Simulation summary

Zr3GeO8 (I-42m); rMGGAC; theoretical band gap: 4.7 eV
Bi4SSeTe4 (Cm); rVV10; theoretical band gap: 0.4 eV
AlSiP (P3m1); hybrid DFT (HSE06); theoretical band gap: 1.7 eV
zinc-blende SiGe (F-43m); GFN1-xTB (tight binding); theoretical band gap: 0.3 eV [experimental value: Si0.5Ge0.5 (alloy, amorphous): optical gap = 1.43 eV (film, hydrogenated a-Si,Ge:H, about 50 at.% Ge, magnetron sputtered, Tauc plot)]
ordered Ge0.125Si0.875C (F-43m); mBJ; theoretical band gap: 2.4 eV
hexagonal delafossite ScCuO2, external pressure of 5 GPa; DFT (r2SCAN); theoretical band gap: 2.6 eV [experimental value: ScCuO2 (phase not stated) at ambient pressure: optical gap = 3.3 eV]
Sc3ZrSn2 (P-4m2); hybrid DFT (HSE06); theoretical band gap: 0.0 eV
TaCoGe (P4/nmm), +1.5% strain applied along the [001] axis; DFT (r2SCAN); theoretical band gap: 0.0 eV
SiCN2 (Pmn2_1), ε_biax = +3% in the (001) plane, all other strains zero; PBEsol+D3(BJ); theoretical band gap: 1.5 eV
Sr2Ni2InSn5 (Amm2); HSEsol; theoretical band gap: 0.0 eV
KAuS2 (Pmmm); PBE0; theoretical band gap: 1.9 eV
Al4PAs2Sb (R3m), external pressure of 1.5 GPa; hybrid DFT (HSE06); theoretical band gap: 1.0 eV
Nb4Ru (I4/m); hybrid DFT (HSE06); theoretical band gap: 0.0 eV
La2SH4 (R-3m); DFT (r2SCAN); theoretical band gap: 2.4 eV
ordered Mg0.5Zn0.5S (I-42d); DD-RSH-CAM; theoretical band gap: 4.7 eV
Cs2SiClBr5 (I4mm); DD-r2SCANH; theoretical band gap: 4.8 eV
BaMg2O3 (Immm), at 12 GPa; DD-r2SCANH; theoretical band gap: 6.0 eV
NaCaLaF6 (P3), ε_biax = -3% in the (0001) plane, all other strains zero; r2SCAN+SOC; theoretical band gap: 7.6 eV
BeZnTe2 (P-4m2), +0.8% strain applied along the [110] axis; hybrid DFT (HSE06); theoretical band gap: 2.6 eV
Cs4BaSr3Bi4 (I-42m); DFT (r2SCAN); theoretical band gap: 1.1 eV
WIr4Al3 (P4/mmm), on the lattice of WCu4Al3; hybrid DFT (HSE06) (remark: doubtful: it relaxed to a cell whose proportions differ from the given one's by over 8%); theoretical band gap: 0.0 eV
Lu6Pb3O2 (I4/mmm), same cell size and shape as La6Pb3O2; hybrid DFT (HSE06); theoretical band gap: 0.0 eV
In2AlGaTe4 (I-42m); GW (G₀W₀@HSE06); theoretical band gap: 0.5 eV
TeSeO6 (R-3), +1.2% strain applied along the [0001] axis; evGW0@r2SCAN; theoretical band gap: 2.9 eV
CsLiTeO4 (F-43m); hybrid DFT (HSE06); theoretical band gap: 4.8 eV
Ca4ClF7 (Pm); WC; theoretical band gap: 6.1 eV
CaGa2Te4 (P-42m); M06-SX; theoretical band gap: 1.4 eV
Ru2Ni4AlGe5 (I4/mmm); r2SCAN+rVV10; theoretical band gap: 0.0 eV
Cd4GeS5 (I4/mmm); rev-vdW-DF2; theoretical band gap: 0.0 eV
PdAl2 (P-62m); AM05; theoretical band gap: 0.0 eV
Ba2Cu (I4/mmm); DFT-PBEsol; theoretical band gap: 0.0 eV
Sr2AlAsO6 (Fm-3m), +2% uniaxial strain along [111], other dimensions held; HSE03; theoretical band gap: 2.7 eV